First-principles data

compound & symmetry & case & method & remark & result \\
\hline
TiSb2P2 & Amm2 & - & SevenNet-0 (machine-learned potential) & doubtful: it relaxed to a cell whose proportions differ from the given one's by over 8% & maximum zone-centre vibrational frequency of the computational cell 325.6 cm⁻¹ \\
IrRuPtNiSi$_4$ & Ima2 & - & N12 & - & cell volume per atom 13.0 A^3/atom \\
BaMgAu$_2$Al$_2$ & P$\bar{3}$m1 & (11$\bar{2}$0)-oriented surface, 4.5 Å thick film & r2SCAN+D4 & - & density of electronic states g(E) within roughly 0.2 eV on either side of the Fermi level 0.551 states/eV per atom \\
YAgSe$_2$ & P$\bar{3}$m1 & (11$\bar{2}$0)-oriented surface, 4.0 Å thick film & r2SCAN & - & ionization energy 5.62 eV \\
Cd$_3$S$_2$O & Cc & - & optB88-vdW & - & directionally averaged hole effective mass (harmonic mean) 0.252 m0 \\
HfZrAg & I4mm & (110)-oriented surface, 4.5 Å thick film & PBEsol & - & surface energy σ 1.85 J/m^2 \\
Y$_3$IrPd$_2$Al$_3$ & P$\bar{6}$2m & (10$\bar{1}$0)-oriented surface, 6.0 Å thick film & LDA & - & work function φ 2.71 eV \\
ScZrTe & P4/nmm & $\mathrm{In_{Sc}}$, 1 out of 8 & PBEsol & - & density of electronic states g(E) within roughly 0.4 eV on either side of the Fermi level 0.793 states/eV per atom \\
TaVPt6 & P4/mmm & neutral V-on-Ta antisite, 32-atom cell & r2SCAN+rVV10 & - & density of electronic states g(E) within roughly 0.4 eV on either side of the Fermi level 0.589 states/eV per atom; spin polarization P close to the Fermi level 58.14 %; largest local spin magnetic moment μ$_{spin}$ 1.984 μB \\
CrP$_4$ & C2/c & (001)-oriented surface, 7.9 Å thick film & PBEsol & doubtful & net magnetization 0.11 μB/atom \\
La3Ni8Sn & Cm & neutral Ni vacancy (site 1 of 4), 36-atom cell & LDA & - & density of electronic states g(E) within roughly 0.4 eV on either side of the Fermi level 0.736 states/eV per atom \\
Rh$_8$Al & I4/mmm & - & HSE06 & - & density of electronic states g(E) within roughly 0.2 eV on either side of the Fermi level 1.111 states/eV per atom \\
MnFe$_2$Al & I4/mmm & $\mathrm{Ga_{Al}}$, 1 out of 8 & PBEsol+DMFT & - & largest lasting magnetic moment of any d shell in the paramagnetic regime 2.349 μB; largest equal-time local magnetic moment of any d shell 2.804 μB \\
Ni6Au2Sn4BiSb & P1 & - & r2SCAN+rVV10 & doubtful: it includes the strain energy of another functional's geometry & formation energy referenced to the Cm phases of Ni$_3$AuSn$_2$Sb and Ni$_3$AuSn$_2$Bi 0.513 meV atom⁻¹ \\
KNaZnSe$_2$ & C2/c & (001)-oriented surface, 5.4 Å thick film & PET-OMat-S (machine-learned potential) & - & surface energy σ 0.22 J/m^2 \\
CdZnGe$_2$As$_4$ & I$\bar{4}$ & - & SCAN & doubtful: it includes the strain energy of another functional's geometry & ΔH$_f$ -0.15 eV atom⁻¹ \\
Hf$_4$ZrSe$_8$Te$_2$ & Cm & sheet, 1 ML & r2SCAN+D3(BJ) & - & CBM depth below vacuum 4.97 eV \\
CrAl12 & Im-3 & (001) surface, 11.2 Å film & rMS-RPBEl & - & calculated energy band gap 0.00 eV \\
In2Ga2S3Se3 & C2 & - & r2SCAN & - & a 11.37 Å; b-axis length 6.566 Å; unit-cell parameter c 7.034 Å \\
Hf3Pt2Se10 & C2/m & sheet, 1 layer & vdW-DF-C09 & - & directionally averaged hole effective mass (harmonic mean) 0.428 m0 \\
Cu$_2$SiSSe$_2$ & Cmc2$_1$ & (100)-oriented surface, 17.0 Å thick film & HSE06 & - & CBM depth below vacuum 3.35 eV \\
Co$_2$Al$_3$ & I4/mmm & - & HSE06 & - & density of electronic states g(E) within roughly 0.4 eV on either side of the Fermi level 0.216 states/eV per atom; spin polarization P close to the Fermi level 22.37 %; largest local spin magnetic moment μ$_{spin}$ 0.988 μB \\
MnP-type PdSi & Pnma & (110) surface, 7.3 Å film & r2SCAN+SOC & doubtful: it includes the strain energy of another functional's geometry & surface energy σ 1.41 J/m^2 \\
TaNi$_{14}$Ga & P4/mmm & - & r2SCAN & - & a 5.009 Å; unit-cell parameter c 7.050 Å \\
Hf$_2$Zr$_2$NbN$_5$ & Imm2 & (010)-oriented surface, 4.5 Å thick film & r2SCAN & - & calculated energy band gap 0.00 eV \\
CdZn4S3Te2 & Imm2 & - & EV93 & - & directionally averaged hole effective mass (harmonic mean) 0.579 m0 \\
Al$_6$As$_5$Sb & Pmm2 & neutral $\mathrm{Al_{Sb}}$, 72-atom supercell, referenced to the pure elements & PBEsol & doubtful & defect formation enthalpy ΔH$_f$ 2.41 eV \\
Cd$_2$HgS$_2$Se & Imm2 & (010)-oriented surface, 6.3 Å thick film & HSE06 & - & calculated energy band gap 2.02 eV \\
Ir$_2$Co & C2/m & $\mathrm{Mn_{Co}}$, with 16.7% manganese & PBEsol & - & a 9.621 Å; b-axis length 2.680 Å; unit-cell parameter c 6.229 Å; average distance from the dopant site to its 12 nearest neighbors 2.621 Å; change in cell volume per atom 0.052 % \\
Fr3IrF6 & Fm-3m & neutral O interstitial, 30-atom cell & r2SCAN & doubtful: differences from other cells or methods may come from unequal k-meshes, smearings or other settings & largest local spin magnetic moment μ$_{spin}$ 1.010 μB \\
Ba2Pt6AlP & R-3m & - & HSE06 & - & density of electronic states g(E) within roughly 0.4 eV on either side of the Fermi level 0.286 states/eV per atom \\
Ag$_3$Te & P6$_3$/mmc & (0001)-oriented surface, 9.5 Å thick film & mBEEF & - & work function φ 4.31 eV \\